## AlGaSe2Te [R3m]
HSEsol results
theoretical band gap E$_g$: 0.68 eV

## monoclinic C$_3$H$_5$AuClN [P2$_1$/m], at 8 GPa
HSE06+D3 results
theoretical band gap E$_g$: 3.60 eV

## tetragonal Ca$_6$SnSiO$_2$ [P4/mmm], P4/mmm order with 67% unlike pairs
DFT-PBEsol results
theoretical band gap E$_g$: 0.00 eV

## Zn7Cu [Fmmm], -3% biaxial strain in the (010) plane
DFT-HSE06 results
theoretical band gap E$_g$: 0.00 eV

## orthorhombic Nb$_2$VNi [Ama2], -0.8% uniaxial strain along [010]
DFT-HSE06 results
theoretical band gap E$_g$: 0.00 eV

## triclinic C$_6$H$_{10}$Br$_2$HgN$_2$S$_4$ [P$\bar{1}$], at 6 GPa
HSE06+D3 results
theoretical band gap E$_g$: 3.75 eV

## cubic CaOs$_4$Sb$_{12}$ [Im$\bar{3}$], on the lattice of CaFe4Sb12
DFT-r2SCAN results
theoretical band gap E$_g$: 0.00 eV

## monoclinic MgCd$_3$S$_4$ [P2$_1$/m]
DFT-HSE06 results
theoretical band gap E$_g$: 1.59 eV

## orthorhombic Cu$_2$ZnZrS$_4$ [Pmn2$_1$]
CAM-B3LYP results
theoretical band gap E$_g$: 5.21 eV

## Ag2CdSiSe2Te2 [Fmm2], +1% biaxial strain in the (001) plane
DFT-HSE06 results
theoretical band gap E$_g$: 0.90 eV

## monoclinic Zr$_3$W$_3$C$_5$ [Cm], +2% biaxial strain in the (001) plane
vdW-DF-cx results
theoretical band gap E$_g$: 0.00 eV

## SnO [Pmn21], -1.5% biaxial strain in the (100) plane, other dimensions held
r2SCAN+D3(BJ) results
theoretical band gap E$_g$: 1.57 eV
experimental value: unstrained SnO (P4/nmm): band gap = 0.7 eV

## β-Nb$_2$C, -3% uniaxial strain along [11-20], other dimensions held
DFT-PBEsol results
theoretical band gap E$_g$: 0.00 eV
experimental value: unstrained NbC0.5 (alloy, orthorhombic): band gap = 0 eV (a metal, no gap)

## Ti3Sn [Pm-3m]
r2SCAN+SOC results
theoretical band gap E$_g$: 0.00 eV

## Pt6CuSb [P4/mmm], P4/mmm order with 33% unlike pairs
r2SCAN+SOC results
theoretical band gap E$_g$: 0.00 eV

## tetragonal YPd$_5$Al$_4$ [P4/mmm], on the lattice of ScPd5Al4
r2SCAN+SOC results
theoretical band gap E$_g$: 0.00 eV

## monoclinic Au$_2$CO$_3$ [P2$_1$/m]
rev-vdW-DF2 results
theoretical band gap E$_g$: 0.24 eV

## rhombohedral Ta$_5$C$_3$As$_2$ [R$\bar{3}$m]
DFT-HSE06 results
theoretical band gap E$_g$: 0.00 eV

## AlB2-type NbB$_2$, +3.6% biaxial strain in the (10-10) plane
HSE12s results
theoretical band gap E$_g$: 0.00 eV
experimental value: unstrained NbB2 (AlB2 type, P6/mmm): band gap = 0 eV (a metal, no gap)

## tetragonal NbRu$_4$Mo$_5$ [P4/mmm]
vdW-DF2 results
theoretical band gap E$_g$: 0.00 eV

## monoclinic C$_2$H$_6$Hg [P2$_1$/c]
CAM-B3LYP results
theoretical band gap E$_g$: 8.16 eV

## orthorhombic KTlCdSnSe$_4$ [I222], on the lattice of KTlCdSnTe4
sX-LDA results
theoretical band gap E$_g$: 2.38 eV

## MnAuNiAl [Pmmm]
HISS results
remark: not the ground state; doubtful: it relaxed to a cell whose proportions differ from the given one's by over 8%
theoretical band gap E$_g$: 0.00 eV

## orthorhombic NaAuSe [Cmcm]
DFT-PBEsol results
remark: doubtful: it relaxed to a cell whose proportions differ from the given one's by over 8%
theoretical band gap E$_g$: 1.56 eV